Computed values

Calculations on Si–N bond cleavage in the silicon nitride cluster model Si(NHSiH3)(NH2)2-NH2 by HF with HCl in aqueous solution (with 3 extra water molecules treated explicitly, 1 mol L⁻¹ preassembled etchant, via an associative pathway) with PBE0-D3(BJ)/SMD//B3LYP-D4 (remark: this method missed its lab check; ωB97M-V's Si-N barriers are far below those from measured etch rates) yield a ΔG‡ at 25 °C (maximum rise in G from the reactants or any prior minimum) of 33.0 kJ/mol and a log₁₀(k_TST/s⁻¹) per bond (25 °C, [preassociated etchant] = 1 M) of 7.0.
Calculations on a Zn atom (bonded to 4 O; to 5 O without the defect; 3.29 Å from the defect) at an O vacancy (charge +2; the missing O was bonded to 1 In and 3 Zn; nearest metals Zn at 1.9 Å, Zn at 2.1 Å, In at 2.5 Å, Zn at 2.6 Å and Zn at 3.1 Å) in amorphous In-Ga-Zn-O (In:Ga:Zn = 2:1:3) with r²SCAN (remark: not checked against measurements; a learned potential made the glass; without the cell's charged background, about 0.2 eV higher per unit of positive charge; with the core hole its sign may differ) yield an initial-state zinc 1s core-electron binding energy minus its mean value in the film without defects of -0.20 eV and an initial-state zinc 1s core-electron binding energy minus that of the same atom without the defect of 0.05 eV.
With r²SCAN, we obtain for substitutional Ta on Si sites at the MoSi2(110)/TiN(111) interface (tetragonal MoSi2, Ti-terminated TiN) (one impurity atom per 0.71 nm², near-coincidence match of 4:9 surface cells, in-plane rotation 0.1°, misfit accommodated by straining TiN 0.9% and 0.6%) (remark: not checked against measurements; an idealized interface, with no sites tried inside the TiN; the conductor would break within itself first) a ΔEFS of a substitutional solute, bulk MoSi2 site to MoSi2 fracture surface (negative if bound) of -2.10 eV.
With transition-state theory on ωB97M-V//PBE0-D3(BJ) with Lindemann falloff, we obtain for the gas-phase reaction Co(Me-amd)2 → Co(Me-amd)(CH3) + CH3NCNCH3 (Me-amd: N,N'-dimethylacetamidinate) (remark: this method missed its lab check on main-group rates; a ground state's spin is unsure; a bond opens before this saddle, over an unknown barrier) a log k upper limit (base 10, k in s⁻¹) at 300 °C and 100 Pa N2 of -7.5.
Calculations on an N atom (bonded to 2 H and C, and to Si of the surface) of intact adsorbed tBuNH2 on pristine (010) facet of Pnma NiSi (smallest lattice constant b) (θ = 0.89 nm⁻²) with RPBE ΔSCF on r2SCAN+rVV10 geometries (remark: not checked against measurements; the thin slab distorts; the surface is metastable, as it has a lower form) yield a core-level N 1s binding-energy shift (relative to N bonded to 2 H and C in gaseous tBuNH2, after adding the adsorbate-free surface's work function) of 0.64 eV.
With HSE06, we obtain for the scandium–tin complex (ScHf–SnHf) in monoclinic hafnium(IV) oxide (charge 0, spin 1/2, about C1 symmetry, nucleus: O with 3 Hf at 2.03 to 2.16 Å, 2.78 Å from the atom with the most spin) a p-orbital spin population in the atom's PAW sphere of 0.043 electrons.
Calculations on the reaction Ru(CH2CHCHCH2)(PhEt)* → Ru(CH2CHCHCH2)* + PhEt* on Ru(10-15) precovered with 11.8 H per nm² (1.69 nm² cell, PhEt: ethylbenzene) with optB88-vdW//rev-vdW-DF2 (remark: the same calculation in rev-vdW-DF2 missed its lab check on clean surfaces' barriers; the clean surface's value is doubtful) yield a difference in gas-referenced transition-state energy between the covered and clean surfaces (covered − clean) of 1.67 eV.
Calculations on an O atom (neighbours In at 2.10 Å (which has 6 O), Ga at 2.13 Å (5 O), In at 2.17 Å (6 O), In at 2.18 Å (5 O)) in amorphous In-Ga-Zn-O (In:Ga:Zn = 3:2:1) (pristine structure from quench run 3, 1 eV line broadening, absolute energy scale set by the measured peak of ZnO) with r2SCAN with a full core hole (remark: not checked against measurements; a learned potential made the glass) yield an O K-edge XANES peak height (absolute cross section, peak 1 of 3) of 1.15 Mb, a σ_peak (O K-edge, 2nd of 3 peaks) of 0.93 Mb and an O K-edge XANES peak cross-section (peak 3 of 3) of 0.81 Mb.
Calculations on silicon-site phosphorus neighboring silicon-site vanadium in 4H-carborundum [No. 186] (4H polytype, charge 0, spin 1, on the quasi-cubic site of Si and the quasi-cubic site of Si, about C1 symmetry, nucleus: Si with 4 C at 1.84 to 1.90 Å, 3.09 Å from the atom with the most spin) with HSE06 yield a spin density integrated over the atom's Voronoi cell of 0.009 electrons, a PAW-sphere s spin population of the atom of 0.004 electrons, a p-orbital spin population in the atom's PAW sphere of 0.004 electrons and a d contribution to the site's PAW-sphere spin magnetisation of -0.001 electrons.
With r²SCAN, we obtain for an O atom (bonded to 1 Ga and 2 Zn; 2.93 Å from the defect) at an O vacancy holding one H (charge +1; as H on metal; the missing O was bonded to 1 Ga and 2 Zn; nearest metals Ga at 1.8 Å, Zn at 1.9 Å, Zn at 2.4 Å, Zn at 3.3 Å and Zn at 3.4 Å) in amorphous Ga-Zn oxide (Ga:Zn = 1:2) (remark: not checked against measurements; a learned potential made the glass; without the cell's charged background, about 0.2 eV higher per unit of positive charge; with the core hole its sign may differ) an initial-state oxygen 1s core-electron binding energy minus its mean value in the film without defects of -0.43 eV and an initial-state oxygen 1s core-electron binding energy minus that of the same atom without the defect of 0.18 eV.
With rev-vdW-DF2, we obtain for the reaction AlH3(N(CH3)3)* → AlH2(N(CH3)3)* + H* on Al-terminated Al3Ti(110) precovered with 6.4 I per nm² (1.4 nm² cell) (remark: the layer has a lower arrangement that the search missed) a dTS(Al-H), breaking bond of 2.94 Å, an absolute value of the transition-state imaginary frequency, frozen slab of 258 cm-1, a q_ads(TS), net Bader charge of -0.22 e and a ZPVE correction to the forward barrier height of -0.04 eV.
With binary-encounter-Bethe (BEB) theory on G0W0 levels//ωB97X-D3(BJ), we obtain for gaseous VO(OiPr)3 (name: triisopropoxooxovanadium) (remark: not checked against measurements) a total electron impact ionisation cross-section at 10 eV of 0.0199 Å², a total electron impact ionisation cross-section at 12 eV of 0.707 Å², a total electron impact ionisation cross-section at 15 eV of 3.82 Å², a total electron impact ionisation cross-section at 20 eV of 11.7 Å², a total electron impact ionisation cross-section at 30 eV of 23.5 Å² and a total electron impact ionisation cross-section at 50 eV of 33.7 Å².